Q: What does r²SCAN give for C on the O site in amorphous Al2HfO5 (mean of the sampled sites, Fermi energy at the valence band edge, μ_C from graphite, other μ from molecular O2) (remark: the same calculation in HSE06 failed its lab check; a learned potential made the glass)?
A: The formation energy (charge +2) is 4.53 eV, the formation energy (charge +1) is 6.39 eV, the formation energy (charge 0) is 8.62 eV, the formation energy (charge -1) is 11.24 eV and the formation energy (charge -2) is 14.17 eV.

Q: What does r²SCAN give for Mn on the Zr site in amorphous Zr2Al2O7 (mean over sites, Fermi level at the valence band's top, against δ-Mn and ω-Zr) (remark: the same calculation in HSE06 failed its lab check; a learned potential made the glass)?
A: The formation energy (charge +1) is 5.83 eV, the formation energy (charge 0) is 5.99 eV, the formation energy (charge -1) is 7.25 eV and the formation energy (charge -2) is 9.76 eV.

Task: estimate the HSE06 result for an interstitial Cl atom in amorphous ZrO2 (site-averaged, E_F at the VBM, chemical potential referenced to molecular Cl2) (remark: this method failed its lab check; a learned potential made the glass).
Answer: formation energy (charge +1) -0.28 eV, formation energy (charge 0) 1.89 eV and formation energy (charge -1) 3.26 eV

Task: estimate the r²SCAN result for an interstitial Br atom in amorphous Al2O3 (averaged over sites, E_F = E_VBM, chemical potential from solid Br2) (remark: the same calculation in HSE06 failed its lab check; a learned potential made the glass).
Answer: formation energy (charge +1) 2.10 eV, formation energy (charge 0) 3.32 eV and formation energy (charge -1) 4.03 eV

Task: estimate the r²SCAN result for Nb on Zn's site in amorphous InGaZnO4 (mean over sites, Fermi level at the valence band's top, against bcc Nb and hcp Zn) (remark: the same calculation in HSE06 failed its lab check; a learned potential made the glass; only 1 of 6 sites gave a value).
Answer: formation energy (charge +2) -4.08 eV

Q: What does r²SCAN give for a native O interstitial in amorphous Sc2O3 (site-averaged, E_F at the VBM, chemical potential referenced to molecular O2) (remark: the same calculation in HSE06 failed its lab check; a learned potential made the glass)?
A: The formation energy (charge +1) is 0.19 eV, the formation energy (charge 0) is 0.35 eV, the formation energy (charge -1) is 1.69 eV and the formation energy (charge -2) is 2.41 eV.

Task: estimate the r²SCAN result for H on the O site in amorphous Al2SiO5 (mean of the individual site values, E_F at the valence band top, Δμ = 0 relative to the H2 and O2 molecules) (remark: the same calculation in HSE06 failed its lab check; a learned potential made the glass).
Answer: formation energy (charge +1) 2.81 eV, formation energy (charge 0) 6.91 eV and formation energy (charge -1) 10.35 eV

Q: What does r²SCAN give for La on the Y site in amorphous Y2O3 (site-averaged, E_F at the VBM, relative to dhcp La and hcp Y) (remark: the same calculation in HSE06 failed its lab check; a learned potential made the glass)?
A: The formation energy (charge +1) is 0.53 eV, the formation energy (charge 0) is 0.68 eV and the formation energy (charge -1) is 4.59 eV.

Task: estimate the r²SCAN result for Sc on the Nb site in amorphous Nb2O5 (averaged over sites, E_F = E_VBM, μ_Sc from hcp Sc and μ_Nb from bcc Nb) (remark: the same calculation in HSE06 failed its lab check; a learned potential made the glass).
Answer: formation energy (charge 0) 1.43 eV, formation energy (charge -1) 2.90 eV and formation energy (charge -2) 3.38 eV

Task: estimate the r²SCAN result for Eu on the Ta site in amorphous Ta2O5 (mean over sites, Fermi level at the valence band's top, against distorted bcc Eu and bcc Ta) (remark: the same calculation in HSE06 failed its lab check; a learned potential made the glass).
Answer: formation energy (charge 0) 3.79 eV, formation energy (charge -1) 5.01 eV, formation energy (charge -2) 5.66 eV and formation energy (charge -3) 8.51 eV

Task: estimate the r²SCAN result for interstitial F in amorphous Si2N2O (mean over sites, Fermi level at the valence band's top, against F2 molecules) (remark: the same calculation in HSE06 failed its lab check in oxides; a learned potential made the glass).
Answer: formation energy (charge 0) -2.39 eV and formation energy (charge -1) -1.96 eV

Task: estimate the r²SCAN result for Ga on the Ti site in amorphous SrTiO3 (mean over sites, Fermi level at the valence band's top, against α-Ga and ω-Ti) (remark: the same calculation in HSE06 failed its lab check; a learned potential made the glass).
Answer: formation energy (charge 0) 5.96 eV, formation energy (charge -1) 6.50 eV, formation energy (charge -2) 10.07 eV and formation energy (charge -3) 13.88 eV

Task: estimate the r²SCAN result for H on the O site in amorphous La2Hf2O7 (mean of the individual site values, E_F at the valence band top, Δμ = 0 relative to the H2 and O2 molecules) (remark: the same calculation in HSE06 failed its lab check; a learned potential made the glass).
Answer: formation energy (charge +1) 1.91 eV, formation energy (charge 0) 5.57 eV and formation energy (charge -1) 9.24 eV

Task: estimate the r²SCAN result for Cl on the O site in amorphous In2O3 (mean of the individual site values, E_F at the valence band top, Δμ = 0 relative to the Cl2 and O2 molecules) (remark: the same calculation in HSE06 failed its lab check; a learned potential made the glass).
Answer: formation energy (charge +1) 0.43 eV

Q: What does r²SCAN give for Ti on the Ga site in amorphous Ga2O3 (average over sites, Fermi level at the valence-band edge, elemental reservoirs: omega-titanium and alpha-gallium) (remark: the same calculation in HSE06 failed its lab check; a learned potential made the glass)?
A: The formation energy (charge +1) is -5.36 eV.

Q: What does r²SCAN give for Si on the La site in amorphous La2O3 (mean over sites, Fermi level at the valence band's top, against Si and double hcp La) (remark: the same calculation in HSE06 failed its lab check; a learned potential made the glass)?
A: The formation energy (charge +1) is -1.50 eV, the formation energy (charge 0) is 1.74 eV and the formation energy (charge -1) is 5.18 eV.